r2SCAN+rVV10//rev-vdW-DF2 gives the reaction WO2Br* → WOBr* + O* on W(110) (remark: this method puts whole depositions too far uphill) a Δ_rE for separately adsorbed species of -1.00 eV. RPBE//rev-vdW-DF2 gives an adlayer of TiCp on Al-terminated γ-TiAl(110) (1.83 nm² of surface per periodic cell) (remark: not checked against measurements; the program warned about an electronic state) an average formation energy per adsorbed species at 4.4 per square nanometre, referred to solid titanium and the gases CH₄ and H₂ of 5.99 eV. PBEsol on r2SCAN+rVV10 geometries gives H in place of O at the 180° domain wall on (010) in polar orthorhombic (Pca21) HfO2 (with the tetragonal pattern kept and the polar layers in register, charge +1, defect at (0.25, 0.25, 0.25) of the non-polar parent's cell, 4-fold O site, one defect per 53 Å² of wall, wall moving with oxygen staying in its cation tetrahedron) (remark: not checked against measurements; uncorrected for its images' field, which can attract the wall) a migration barrier for the domain-wall step through the defect, easier direction of 0.074 eV, a ΔE‡ of the domain-wall step through the defect, harder direction of 0.419 eV, an overall barrier to wall passage through the defect, lower-barrier direction of 0.660 eV and an overall activation energy for the domain wall to cross the defect, harder direction of 0.661 eV. r2SCAN with semicore states gives an O atom (bonded to 1 In and 2 Ga at 1.85 to 2.06 Å) in amorphous 3:1:2 indium-gallium-zinc oxide (defect-free, melt-quenched sample 3) (remark: such values missed their lab check; a learned potential made the glass) a NQCC C_Q for ¹⁷O of 4.64 MHz. DFT (r2SCAN) predicts that an O atom (bonded to 2 In and 1 Ga; 2.72 Å from the defect) at an O vacancy holding one H (charge -1; as H on metal; the missing O was bonded to 3 In and 1 Ga; nearest metals Ga at 1.4 Å, In at 2.0 Å, In at 2.5 Å, In at 3.6 Å and Ga at 3.9 Å) in amorphous 3:1:1 indium-gallium-zinc oxide (remark: not checked against measurements; a learned potential made the glass; metals trap two of the electrons, and in HSE06 such forms are almost never as stable as charge +1; without the cell's charged background, about 0.2 eV higher per unit of positive charge; with the core hole its sign may differ) has an initial-state O 1s core-level binding energy shift relative to the O average in the defect-free film of -0.15 eV and an O 1s binding energy shift in the initial-state approximation, relative to the same atom without the defect of -0.10 eV. DFT (r2SCAN) gives Mo (Im-3m, #229) ([-1-11] shear on (112) at fixed hydrostatic p = 8 GPa, other σ_ij relaxed, σ and ε taken with respect to the unsheared state at p) a strain normal to the shear plane at 1.4% shear strain of -0.1 %, a strain normal to the shear plane at 3.5% shear strain of -0.3 %, a strain normal to the shear plane at 7% shear strain of -0.3 %, a strain normal to the shear plane at 10.5% shear strain of -0.2 %, a strain normal to the shear plane at 14% shear strain of 0.1 % and a strain normal to the shear plane at 17.5% shear strain of 0.5 %. ωB97M-V//ωB97X-D3(BJ) gives gaseous ReO2(NH2)⁻ (anion of: amidodioxorhenium) a spin multiplicity of the ground state of 2. ωB97M-V//ωB97X-D3(BJ) gives gaseous HfCl(OMe)3 (name: chlorotrimethoxohafnium) (remark: not checked against measurements; the ion is at best metastable) a VDE (anion) of 1.65 eV. PBE0-D3(BJ) gives gaseous W(PF3)5 a total dipole moment of 2.03 D, a highest occupied molecular orbital (HOMO) energy of -7.56 eV, a computed HOMO-LUMO separation of 3.88 eV, a ZPE of 142.0 kJ/mol, a standard molar entropy at 298 K of 729 J/(mol K) and a calculated harmonic wavenumber of the strongest IR absorption band of 919 1/cm. DD-PBE0 gives one H sitting in an O vacancy of amorphous Ga-Zn oxide having Ga:Zn = 2:1 (mean over sites, Fermi level at the conduction band minimum, against ½O₂ and ½H₂) (remark: a learned potential made the glass; not checked against measurements) an E^f (q = +1) of 4.52 eV. transition-state theory on rev-vdW-DF2//r2SCAN+rVV10 gives the reaction O-H* + Hf(NO3)4 → O-Hf(NO3)3* + HNO3 on amorphous SiO2 with 4.1 OH per nm² (1.45 nm² cell, gas at 10 Pa) (remark: this method missed its lab check on sticking probabilities; one patch of a glass that a learned potential made; the slab has a lower form) a k_B T² d ln k/dT for the reaction from the adsorbed state at 250 °C of 1.10 eV, a lg(k/s⁻¹) for the reaction starting from the adsorbed state, 250 °C of 4.0, a log10 of the backward rate constant (s⁻¹) at 250 °C of 8.0 and a log10 of the reaction probability at 250 °C of -5.0. ωB97M-V//ωB97X-D3(BJ) gives the gas-phase silylation Rh(C2H4)2Cp + SiH4 → Rh(C2H4)2(SiH3) + CpH a κ_Eckart (highest TS, 100 °C) of 1, a κ_Eckart (highest TS, 200 °C) of 1, a κ_Eckart (highest TS, 300 °C) of 1 and a κ_Eckart (highest TS, 400 °C) of 1. DFT (r2SCAN) gives the Σ19 (32-50) twin boundary in WC-type WC a minimum C–C separation of 2.45 Å, a closest C-W approach of 2.04 Å and a minimum W–W separation of 2.73 Å. RPBE predicts that the Al vacancy on the Al-terminated (110) surface of D0_22 Al₃Ti (bulk-truncated surface, most stable termination) (remark: not checked against measurements; uses lower magnetic states in which it wasn't relaxed) has an effective formation energy with chemical potentials set by the stoichiometric bulk crystal at 300 °C of 1.27 eV. HSE06 (partly with r2SCAN force constants) + T-matrix and Boltzmann transport predicts that Li on Ge's site in diamond-cubic Ge (Fd-3m) (charge -1, 2 unpaired electrons, no free-carrier scattering, 1e20 defects/cm³) (remark: the same calculation in r2SCAN missed its lab check on dopants that give free carriers; leaves out scattering by the defect's spin or reorientation; rough, as its electronic state depends on the k-points; rough, as an atom is too loosely held to be harmonic) has a relative reduction in κ_ph (300 K) of 63 % and an increase in thermal resistivity at 300 K of 26 m K/kW. HSE06 (relaxed in HSE06) gives missing oxygen atom in amorphous In-Ga oxide with an In-to-Ga atomic ratio of 2:1 (model 6 (180 atoms/cell)) (remark: a learned potential made the glass; not checked against measurements; corrected for the glass's own relaxation) a long-range diffusion barrier relative to the most stable site, q = +2 of 1.62 eV.